RPBE on rescaled r2SCAN geometries gives interstitial F in Ta2AlC in P63/mmc (under 1 bar of F2, if no compound forms) (remark: not checked against measurements; beyond the dilute limit, so only a formal value) a log₁₀ solubility of F (F/host atomic ratio) at 100 °C of 18.7, a log₁₀ solubility of F (F/host atomic ratio) at 400 °C of 8.4 and a log₁₀ solubility of F (F/host atomic ratio) at 800 °C of 3.7. RPBE on rescaled r2SCAN geometries predicts that interstitial F in Au in Fm-3m (under 1 bar each of HF and H2, if no compound forms) (remark: not checked against measurements) has a log₁₀ solubility of F (F/host atomic ratio) at 100 °C of -42.4, a log₁₀ solubility of F (F/host atomic ratio) at 400 °C of -25.3 and a log₁₀ solubility of F (F/host atomic ratio) at 800 °C of -17.3. RPBE on rescaled r2SCAN geometries predicts that a F_i center in trigonal niobium nitride (Nb2N) in P-31m (p(HF) = p(H2) = 1 bar, assuming no compound formation) (remark: not checked against measurements) has a log₁₀ solubility of F (F/host atomic ratio) at 100 °C of -40.7, a log₁₀ solubility of F (F/host atomic ratio) at 400 °C of -24.8 and a log₁₀ solubility of F (F/host atomic ratio) at 800 °C of -17.3.